First-principles data

According to HSE06 (relaxed in HSE06), self-trapped holes (peroxide, charge state +2) in amorphous In-Zn-O (In:Zn = 2:1) (on atoms within a few Å of an O site at the top of the valence band, originally bonded to In at 2.02 Å, In at 2.03 Å, Zn at 2.34 Å, Fermi level at the conduction band minimum, against the perfect film) (remark: a learned potential made the glass; not checked against measurements, and a related check on crystals missed; one site in one model; includes a lasting rearrangement of the glass) has a formation energy (charge +2) of 2.17 eV. According to ωB97X-D3(BJ), gaseous SiH2Et (name: ethyldihydridosilicon) has a zero-point energy of 2.205 eV. According to ωB97X-D3(BJ), the gas-phase insertion Co(tmeda)Cl2 + SiH2 → Co(SiH2Cl)(tmeda)Cl (tmeda: tetramethylethylenediamine) has a Hirshfeld charge on the Co in the product of 0.18 e and a Hirshfeld charge on the Si in the product of 0.10 e. According to r2SCAN+rVV10, H_ad on free-standing ML 2H-WS₂ (remark: not checked against measurements) has a binding energy of the free neutral atom to the sheet (positive if bound) of 0.46 eV.